r²SCAN predicts that an O vacancy (charge +1; the missing O was bonded to 3 In; nearest metals In at 1.8 Å, In at 2.0 Å, In at 2.2 Å, Zn at 3.2 Å and Zn at 3.4 Å) in low-density amorphous structure of InGaZnO$_4$ at 4.75 grams per cubic centimetre (remark: not checked against measurements; a learned potential made the glass; this form is never the stable one in HSE06) has a standard deviation of the complete electron paramagnetic resonance line shape from hyperfine coupling to indium, gallium and hydrogen nuclei of 246.9 mT, a second-moment width √M$_2$ of the full In, Ga and H ESR hyperfine envelope omitting the nucleus with the largest share of M$_2$ of 56.0 mT and an effective fraction of the ~170-atom cell over which the spin is delocalised (participation ratio) of 0.053.